crystal  symmetry  system  method  remark  result  experiment
t-Te  -  -  rSCAN  doubtful: it relaxed to a cell whose proportions differ from the given one's by over 8%  lowest optical phonon at the zone centre (negative if imaginary) 83.23 cm⁻¹  -
w-BN  -  -0.75% biaxial strain in the (0001) plane  non-SCC DFTB (tight binding)  -  lowest optical phonon at the zone centre (negative if imaginary) 463.5 cm⁻¹  -
GeS2  Ibam  on the lattice of SiS2  PET-OMAD-S+D3(BJ) (machine-learned potential)  -  lowest optical phonon at the zone centre (negative if imaginary) 84.35 cm⁻¹  -
B8CrMo  C2/m  -  PET-OMat-S (machine-learned potential)  -  lowest optical phonon at the zone centre (negative if imaginary) 228.5 cm⁻¹  -
Mg3ZnO4  P4/mmm  at 10 GPa  MACE-MPA-0+D3(BJ) (machine-learned potential)  -  lowest optical phonon at the zone centre (negative if imaginary) 141.2 cm⁻¹  -
Cu4InBi  P-6m2  -  PET-OMat-S (machine-learned potential)  -  lowest optical phonon at the zone centre (negative if imaginary) -51.64 cm⁻¹  -
LaO3Y  P3m1  -  DFT (PBE)  -  lowest optical phonon at the zone centre (negative if imaginary) 112.7 cm⁻¹; mean electronic relative permittivity 4.611; long-wavelength refractive index (mean over directions) 2.147; birefringence (extraordinary less ordinary index) -0.047  -
Hg2STe  P3m1  -  DFT (PBEsol)  -  lowest optical phonon at the zone centre (negative if imaginary) 15.78 cm⁻¹  -
AlN5Sc4  I4/m  -  DFT (PBEsol)  doubtful  lowest optical phonon at the zone centre (negative if imaginary) 103.6 cm⁻¹  -
IIn  -  2D slab  DFT (PBEsol)  -  lowest optical phonon at the zone centre (negative if imaginary) 26.85 cm⁻¹  -
B2NP  R3m  -1% biaxial strain in the (0001) plane  DFT-LDA  -  lowest optical phonon at the zone centre (negative if imaginary) 294.2 cm⁻¹  -
CTa  P-6m2  on the lattice of TaN  DFT (PBEsol)  -  lowest optical phonon at the zone centre (negative if imaginary) 536.5 cm⁻¹  -
C8SiTi7  P3m1  -  GFN1-xTB (tight binding)  -  lowest optical phonon at the zone centre (negative if imaginary) -41.37 cm⁻¹  -
CaO6Ti2Zn  P4/mmm  -  MACE-MPA-0 (machine-learned potential)  -  lowest optical phonon at the zone centre (negative if imaginary) -158.9 cm⁻¹  -
α′-Ag3In  -  at 5 GPa  DFT (PBEsol)  -  lowest optical phonon at the zone centre (negative if imaginary) 109.8 cm⁻¹  -
B2Ba2HgO6  R-3m  -  SevenNet-l3i5+D3(BJ) (machine-learned potential)  -  lowest optical phonon at the zone centre (negative if imaginary) 71.37 cm⁻¹  -
KScNb2O6  P4/mmm  -  MACE-MPA-0 (machine-learned potential)  -  lowest optical phonon at the zone centre (negative if imaginary) -273.0 cm⁻¹  -
zinc-blende GaP  F-43m  +2% biaxial strain in the (110) plane  PW91  -  lowest optical phonon at the zone centre (negative if imaginary) 333.1 cm⁻¹  -
FeLa2O6Sc  R-3  -  PET-OMat-S (machine-learned potential)  -  lowest optical phonon at the zone centre (negative if imaginary) 33.29 cm⁻¹  -
InMn2NaSe4  I-42m  -  SevenNet-l3i5 (machine-learned potential)  -  lowest optical phonon at the zone centre (negative if imaginary) 50.47 cm⁻¹  -
CN2NbTi2  Amm2  -  PET-OMAD-S (machine-learned potential)  -  lowest optical phonon at the zone centre (negative if imaginary) 133.0 cm⁻¹  -
half-Heusler AuScSn  F-43m  -  CHGNet 0.3.0+D3(BJ) (machine-learned potential)  -  lowest optical phonon at the zone centre (negative if imaginary) 104.6 cm⁻¹  -
α-quartz SiO2  P3121  -  DFT (PBE)  -  lowest optical phonon at the zone centre (negative if imaginary) 115.5 cm⁻¹; mean electronic relative permittivity 2.418; long-wavelength refractive index (mean over directions) 1.555; birefringence (extraordinary less ordinary index) 0.010  electronic permittivity = 2.4 (α-quartz), refractive index = 1.55 (quartz, average index), size of the birefringence = 0.009 (quartz, approximate value)
Hf2LaNaO6  P4/mmm  -  MACE-MPA-0 (machine-learned potential)  -  lowest optical phonon at the zone centre (negative if imaginary) -71.80 cm⁻¹  -